Task: estimate the PBEsol result for Mn-for-Ir substitution at the Σ5 (310)[001] symmetric tilt grain boundary in IrAl of CsCl type (solute concentration at the boundary of 1 atom/0.85 nm²) (remark: not checked against measurements).
Answer: segregation energy from a substitutional site in bulk IrAl (negative if bound) (most stable site) 0.53 eV